Calculated properties

Task: estimate the SevenNet-l3i5 (machine-learned potential) result for rhombohedral NiCo₃Ta₂ (R3̄m).
Answer: bulk elastic modulus 251 GPa

Task: estimate the r2SCAN result for triclinic Ga₄Pb₃BaO₁₀ (P1).
Answer: bulk elastic modulus 66 GPa

Q: What does PET-OMat-S+D3(BJ) (machine-learned potential) give for tetragonal SrGeN₂ (I4̄2d)?
A: The bulk elastic modulus is 115 GPa.

Task: estimate the r2SCAN result for monoclinic ordered CdSnP₀.₅As₁.₅ (C2).
Answer: bulk elastic modulus 58 GPa

Q: What does PET-MAD-S 1.6 (machine-learned potential) give for monoclinic TlGaInSb₃ (Cc)?
A: The bulk elastic modulus is 43 GPa.

Task: estimate the HSE06 result for Pt4Cu3 (R3).
Answer: bulk elastic modulus 206 GPa

Task: estimate the MACE-MPA-0 (machine-learned potential) result for SrPt2GaAl (I-4m2).
Answer: bulk elastic modulus 81 GPa

Q: What does r2SCAN give for orthorhombic Pt₄TaHf (Pmmm)?
A: The bulk elastic modulus is 239 GPa.